DFT results

stibiotantalite (TaSbO4) | r2SCAN meta-GGA | mh* along c: 2.1 mₑ | a-axis hole effective mass: 3.2 mₑ | hole effective mass along b: 4.3 mₑ
Ba1 Nb1 S6 Ta1 (P3, #143) | r2SCAN+rVV10 | conduction-band density-of-states effective mass: 3.3 mₑ | electron effective density of states (Nc) at 300 K: 1.5e+20 per cm³ | energy distance from the lowest conduction band to the next: 0.22 eV | hole effective mass: 1.3 mₑ | valence-band density-of-states effective mass: 2.5 mₑ | 300 K effective density of valence-band states NV: 1e+20 per cm³
Pt9 Sn1 Zn2 (P4/mmm, #123) | r2SCAN meta-GGA | elastic stiffness constant C11: 303 GPa | elastic stiffness constant C12: 199 GPa | elastic stiffness constant C13: 193 GPa | elastic stiffness constant C33: 295 GPa | elastic stiffness constant C44: 88.6 GPa | elastic stiffness constant C66: 99.7 GPa
Sc7 Zr2 (P-31m, #162) | r2SCAN meta-GGA | largest spin magnetic moment in an atom-centered sphere: 0.09 Bohr magnetons
ordered Ba0.5Sr0.5Bi2 (Pm, #6) | r2SCAN+rVV10 | CIELAB lightness L*: 77 | redness (a*): 1 | color parameter b*: -1 | CIELAB chroma C*: 1
NaBC6H3F5 (P21) | HSE06 hybrid DFT | calculated band gap: 5.0 eV
Ba1 Pd2 Zn1 (R-3m, #166) | r2SCAN meta-GGA (remark: metallic, and in good metals electrons carry most of the heat) | electronic part of the thermal conductivity at 300 K derived from the electrical resistivity via the W–F law: 58 W/(m K) | Pugh ratio (K/G): 2.29 | longitudinal wave speed cL: 3.39 km s⁻¹ | S-wave velocity VS: 1.78 km s⁻¹ | vm: 1.99 km s⁻¹ | Debye temperature: 208 K | theoretical minimum κL: 0.47 W/(m K)
As4 Cr3 Fe1 (P2/m, #10) | r2SCAN meta-GGA | N(EF): 0.28 per eV per atom